Simulation summary

Within rev-vdW-DF2//r²SCAN+rVV10, the reaction N-H* + MoO2(acac)2 → N-MoO2(acac)* + Hacac (MoO2(acac)2 = bis(acetylacetonato)dioxomolybdenum) at a full inhibitor layer of acetylacetone (enol) (bound by Hacac + NH2* → C5H7O2* + NH3; 3.4 per nm²) on a-Si₃N₄ surface bearing 4.3 NH₂ groups and 4.3 NH groups per nm² (slab cell with a surface area of 1.16 nm²) (remark: not checked against measurements; crowded by its periodic images; from a constrained structure, not a true saddle; its edge-sharing tetrahedra may be unusually reactive; one patch of a glass that a learned potential made; the slab has a lower form) is found to have an activation energy from the adsorbed state of 4.77 eV.

Within r²SCAN+rVV10, the etch step (*Si)SiF3 + F(g) → *Si• + SiF4(g) (F• breaking the last Si-Si back bond; once the site has reacted with 2 F2) on Si(110) with one F on each top Si atom (A = 1.25 nm² per surface cell) (remark: this method missed its lab check on barriers; no saddle was found; semilocal DFT tends to lower or remove radicals' barriers) is found to have an E_TS − E_IS of 0.00 eV and an overall barrier including desorption (largest rise from any state to a later one) of 0.37 eV.

The ligand transfer F* + HCl → Cl* + HF, which hands Cl to a top Li atom (originally bonded to 5 F) on LiF(100) (1.18 nm² cell) was studied in rev-vdW-DF2//r²SCAN+rVV10 (remark: r2SCAN+rVV10 missed its lab check on barriers; a lower path may exist), where its activation barrier relative to the adsorbed state equals 0.79 eV, its transition state energy with respect to the separated reactants equals 0.51 eV and its reverse activation barrier relative to the adsorbed products equals 0.52 eV.

Within r²SCAN+rVV10, the etch step *Hf + *OH + HF(g) + NH3(g) → *Hf-F + H2O(g) + NH3(g) (HF turning OH into H2O, with NH3 as the proton's relay) on hydroxylated (1̄11)-oriented monoclinic HfO₂ bearing 2.3 terminal hydroxyls and 2.3 bridging hydroxyls (OH) per nm² (A = 1.31 nm² per surface cell) (remark: not checked against measurements; no saddle was found; the barrier from the intact adsorbed state is unknown) is found to have an E_TS − E_IS of 0.00 eV and an overall barrier including desorption (largest rise from any state to a later one) of 1.98 eV.

Within HSE06-D3(BJ)//r²SCAN+rVV10, the reaction PH* → P* + H* (decomposition of an adsorbed fragment; the group's H moves to a surface Ge atom that is bonded to its site) bridging neighbouring atoms of two dimers in one row (Ge and Ge) on otherwise bare Si(001)-2×1 with a single-atomic-layer Ge termination (lateral cell area of 2.36 nm²) (remark: r2SCAN+rVV10 missed its lab check on barriers; other bonds change too; the path was followed in a higher electronic state; the surface rearranged as it relaxed) is found to have an E_a from the start of the path of 1.44 eV and a barrier for the reverse reaction of 0.76 eV.

Within rev-vdW-DF2//r²SCAN+rVV10, the reaction O-HfCl3* + H2O2 → O-HfCl2(OOH)* + HCl (co-reactant's ligand exchange; following O-H* + HfCl4 → O-HfCl3* + HCl; the grafted Hf is bonded to one O and one OH of the surface) on silanol-terminated SiO₂(101) in the α-cristobalite structure, α_OH = 4.9 OH/nm² (single silanols only) (lateral cell area of 1.63 nm²) (remark: r2SCAN+rVV10 missed its lab check on barriers) is found to have an activation barrier relative to the adsorbed state of 0.80 eV, an E_TS relative to separated reactants of -0.10 eV, an E_a,rev (from adsorbed products) of 0.05 eV and an overall energy barrier including desorption (largest rise from any state to a later one) of 0.93 eV.

The reaction C4H9S* → C4H8 + S* + H* at a full inhibitor layer of butanethiol (bound by BuSH + OH* → C4H9S* + H2O; 3.1 per nm²) on amorphous Ta2O5 with 4.7 OH per nm² (1.27 nm² cell) was studied in ωB97M-V//r²SCAN+rVV10 (remark: r2SCAN+rVV10 missed its lab check on layers' densities and losses; one patch of a glass that a learned potential made; the slab has a lower form), where its energy barrier to reaction equals 2.25 eV, its ΔE_rxn to the adsorbed products equals 1.44 eV, its ΔE_r (gaseous product desorbed) equals 1.97 eV and its reaction energy for desorption of the gaseous product equals 0.54 eV.

Within ωB97M-V//r²SCAN+rVV10, the reaction O-H* + Ru(dmbd)(CO)3 → O-Ru(CO)3(dmbd·H)* (Ru(dmbd)(CO)3 = tricarbonyl(2,3-dimethylbutadiene)ruthenium) on amorphous TiO2 with 4.1 OH per nm² (1.46 nm² cell) (remark: r2SCAN+rVV10 missed its lab check on barriers; a lower path may exist; its electronic state is in doubt; one patch of a glass that a learned potential made) is found to have an activation energy from the adsorbed state of 0.94 eV.

Within RPBE//r²SCAN+rVV10, the reaction AlEt3 → C6H14Al* + H* (by C-H scission; AlEt3 = triethylaluminium) on bare (110) face of tungsten (slab cell with a surface area of 1.13 nm²) (remark: r2SCAN+rVV10 missed its lab check on barriers; a lower path may exist; a lower, reacted state exists) is found to have an activation energy from the adsorbed state of 0.38 eV.

The reaction Si3H8(g) + H* → SiH3* + Si2H6(g) (exchange with a surface group; the two bonds swap partners) at a surface Ge atom on H-covered Ge(111) (1.25 nm² cell) was studied in r²SCAN+rVV10 (remark: not checked against measurements), where its activation barrier relative to the adsorbed state equals 2.08 eV, its E_TS relative to separated reactants equals 1.79 eV, its E_a,rev (from adsorbed products) equals 2.35 eV and its overall energy barrier including desorption (largest rise from any state to a later one) equals 2.08 eV.

The etch step *Ga + *OH + HCl(g) → *Ga-Cl + H2O(g) (HCl turning OH into H2O) on GaN(10-10), with one OH on each top Ga and one H on each top N (0.99 nm² cell) was studied in r²SCAN+rVV10 (remark: not checked against measurements; a higher saddle may lie on the way; the saddle covers only a later part of the step), where its reaction barrier relative to the initial structure of the pathway equals 0.23 eV, its TS energy relative to isolated reactants equals -0.72 eV and its overall energy barrier (largest increase from any state to a subsequent one, including desorption) equals 0.63 eV.

The reaction Si-O + HF → Si-F + H-O of one molecule with one Si-O bond in glassy MgSiO₃ (at a representative 1.62 Å Si–O bond, with the attacked Si coordinated by 4 O, and the leaving O by 1 Si and 2 Mg at 98° and 130° to that bond) was studied in PBE0-D3(BJ) on r²SCAN+rVV10 geometries (remark: barely checked against measurements; a learned potential made the glass; other bonds change too; probably about 0.2 eV too low, to judge by coupled cluster on molecules; the search is unsure in glasses with a metal; the highest of 2 saddles; includes the molecule's move from another atom, where it may react more easily), where its reaction barrier measured from the molecule's most stable state beside the bond equals 2.56 eV.

The reaction BuSH → SBu* + H* (by S-H scission, on the surface's metal atoms; BuSH = butanethiol) on bare TiN(100) (1.16 nm² cell) was studied in RPBE//r²SCAN+rVV10 (remark: r2SCAN+rVV10 missed its lab check on barriers; a structure isn't fully relaxed), where its activation energy from the adsorbed state equals 0.84 eV and its E_TS relative to the separated reactants equals 1.02 eV.

Within r²SCAN on r²SCAN+rVV10 geometries, the reaction Si-OH + H2O → Si-OH + H2O of one molecule with one Si-OH bond in a-SiO₂ (1 OH per 6 Si, Si₃₆O₇₅H₆ supercell) (at the bond with the lowest TS energy found) (remark: barely checked against measurements; the glass is a bond-switching model; probably about 0.2 eV too low, to judge by coupled cluster on molecules) is found to have a reaction barrier measured from the molecule's most stable state beside the bond of 1.47 eV.

The ligand transfer F* + Al(CH3)3 → CH3* + AlF(CH3)2, which hands CH3 to a top Al atom (originally bonded to 5 F) on amorphous AlF3 (1.39 nm² cell) was studied in rev-vdW-DF2//r²SCAN+rVV10 (remark: r2SCAN+rVV10 missed its lab check on barriers; a higher saddle may lie on the way; one site of one small amorphous model), where its activation barrier relative to the adsorbed state equals 0.10 eV, its transition state energy with respect to the separated reactants equals -0.53 eV, its reverse activation barrier relative to the adsorbed products equals 0.83 eV and its overall barrier including desorption (largest rise from any state to a later one) equals 1.08 eV.

Within HSE06-D3(BJ)//r²SCAN+rVV10, the reaction H* + H* → H2(g) (recombinative desorption) at two neighbouring top atoms (Ga-H and Ga-H) on H-covered Al0.25Ga0.75N(0001) (H on three top atoms in four, 1.04 nm² cell) (remark: r2SCAN+rVV10 missed its lab check on barriers; one random arrangement of the alloy) is found to have a ΔE‡ of 2.65 eV and an E_a,rev (from adsorbed products) of 0.37 eV.

Within r²SCAN+rVV10, the reaction N-H* + SiH2Cl2 → N-SiH2Cl* + HCl (first ligand exchange) on AlN(101̄0) with Al-NH₂ and N-H surface groups, one on each top Al and N atom (lateral cell area of 0.93 nm²) (remark: this method missed its lab check on barriers; a barrierless path may exist; a higher saddle may lie on the way; the saddle may be that of another motion) is found to have an activation barrier relative to the adsorbed state of 1.29 eV, an E_TS relative to separated reactants of 0.27 eV, an E_a,rev (from an intermediate) of 1.52 eV and an overall energy barrier including desorption (largest rise from any state to a later one) of 1.29 eV.

Within rev-vdW-DF2//r²SCAN+rVV10, the ligand transfer F* + GaCl3 → Cl* + GaFCl2, which hands Cl to a top Ga atom (originally bonded to 3 F and 2 O) on fluorine-passivated β-Ga₂O₃(010) with 11.6 fluorine atoms per nm² (A = 1.37 nm² per surface cell) (remark: r2SCAN+rVV10 missed its lab check on barriers; a higher saddle may lie on the way; a lower path may exist; the surface is metastable, as it has a lower form) is found to have an activation barrier relative to the adsorbed state of 0.75 eV, a transition state energy with respect to the separated reactants of -0.82 eV and a reverse activation barrier relative to the adsorbed products of 0.30 eV.

The reaction hexyne → C6H9* + H* (by C-H scission; hexyne = 3-hexyne) on bare (111) face of platinum (slab cell with a surface area of 1.07 nm²) was studied in RPBE//r²SCAN+rVV10 (remark: r2SCAN+rVV10 missed its lab check on barriers; its electronic state is in doubt), where its activation energy from the adsorbed state equals 1.13 eV and its E_TS relative to the separated reactants equals -0.18 eV.

The reaction SiHCl3(g) → SiHCl2* + Cl* (dissociative adsorption; SiHCl2 goes to the P atom and Cl to the Si atom) at the two atoms of one dimer (bare Si and bare P) on otherwise hydrogen-terminated Si(001) 2x1 surface (lateral cell area of 2.36 nm²) was studied in HSE06-D3(BJ)//r²SCAN+rVV10 with a ωB97M-V cluster correction (remark: r2SCAN+rVV10 missed its lab check on barriers; the saddle covers only part of the step), where its activation barrier relative to the adsorbed state equals 0.68 eV, its E_TS relative to separated reactants equals 0.19 eV and its overall energy barrier (largest rise from any state to a later one) equals 0.68 eV.

Within optB88-vdW//r²SCAN+rVV10, the reaction C11H19O2* + H* → Hthd at a full inhibitor layer of 2,2,6,6-tetramethyl-3,5-heptanedione (enol) (bound by Hthd + OH* → C11H19O2* + H2O; 1.8 per nm²) on a-Al₂O₃ with a surface OH coverage of 7.2 per nm² (slab cell with a surface area of 1.11 nm²) (remark: r2SCAN+rVV10 missed its lab check on layers' densities and losses; crowded by its periodic images; one patch of a glass that a learned potential made; the slab has a lower form) is found to have an energy barrier to reaction of 1.36 eV.

Within r²SCAN+rVV10, the reaction MoCl5 → MoCl4* + Cl* at a full inhibitor layer of methanesulfonic acid (bound by MeSO3H → CH3SO3* + ½ H2; 5.9 per nm²) on bare Mo(110) (1.54 nm² cell) (remark: not checked against measurements; the adsorbed precursor is ionized, so this holds only at about one per cell; the inhibitors move aside, over an unknown barrier) is found to have an activation energy from the adsorbed state of 2.79 eV.

The reaction Al(CH3)3(g) → Al(CH3)2* + CH3* (dissociative adsorption; Al(CH3)2 goes to the P atom and CH3 to the Ga atom) at two bonded surface atoms (bare Ga and bare P) on clean GaP(110) (1.25 nm² cell) was studied in r²SCAN+rVV10 (remark: this method missed its lab check on barriers), where its energy barrier relative to the adsorbed reactants equals 0.08 eV, its TS energy relative to isolated reactants equals -1.25 eV, its activation energy of the backward reaction equals 0.26 eV and its overall energy barrier (largest rise from any state to a subsequent one) equals 0.08 eV.

Within HSE06-D3(BJ)//r²SCAN+rVV10, the etch step *OH + *OH → *O + H2O(g) (H2O forming from OH and a neighbouring OH; once the site has reacted with 2 HCl) on pristine MgO(100) (1.41 nm² slab model) (remark: not checked against measurements; a higher saddle may lie on the way; the initial surface may have a lower form; the saddle covers only a later part of the step) is found to have an E_act of 2.19 eV.